DFT results

When sulfur-site phosphorus (P_S) in Li2Mg2Hg3Al2S9 (space group P1) is calculated with the study of a defect (r2SCAN+rVV10, against HSE06's band edges, with one trapped carrier's self-interaction removed), the defect's formation energy in mid-gap, under the growth that favours it is 1.26 eV.
We ran the study of a defect (r2SCAN+rVV10, against HSE06's band edges, with one trapped carrier's self-interaction removed) on P on S's site in MgCd4S5 (space group I-4) and found that its defect's formation energy in mid-gap, under the growth that favours it is 1.19 eV.
When tellurium-site phosphorus (P_Te) in ordered Mg0.75Cd0.25Te (space group P-43m) is calculated with the study of a defect (r2SCAN+rVV10, against HSE06's band edges, with one trapped carrier's self-interaction removed), the defect's formation energy in mid-gap, under the growth that favours it is 0.74 eV.
We ran the study of a defect (r2SCAN+rVV10, against HSE06's band edges, with one trapped carrier's self-interaction removed) on sulfur-site phosphorus (P_S) in ordered BeSe0.25S0.75 (space group P-43m) and found that its defect's formation energy in mid-gap, under the growth that favours it is 0.94 eV.